Calculated properties

the reaction TiI4(g) + 6 SiH3Cl(g) → TiSi2(s) + SiI4(g) + 3 SiH2Cl2(g) + 6 H2(g) by CCSD(T) with measured sublimation enthalpies and rev-vdW-DF2's formation energy of the solid → enthalpy change of the reaction at 298 K -1.02 eV